HSE06 run on monoclinic hafnium oxide (P21/c), interstitial Ir (Ir_i), charge 0, spin 1/2, about C1 symmetry, nucleus: Ir with 4 O at 2.07 to 2.47 Å and 4 Hf at 2.51 to 2.83 Å, part of the defect and with the most spin (remark: this charge is never the stable one) finished: spin-up minus spin-down electron count in the atom's Voronoi cell = 0.578 electrons, atomic s spin population ρs (PAW sphere) = 0.192 electrons, atomic p spin population ρp (PAW sphere) = 0.008 electrons, Nd↑ − Nd↓ in the atom's PAW sphere = 0.512 electrons, f component of the site's PAW-sphere spin magnetisation = 0.001 electrons
r2SCAN on HSE06 geometries run on 3C-silicon carbide, Al–vacancy defect pair (AlSi–VC), 3C polytype, charge 0, spin 1/2, about Cs symmetry, nucleus: Si with 3 C at 1.87 to 1.90 Å, with the most spin finished: spin-up minus spin-down electron count in the atom's Voronoi cell = 0.350 electrons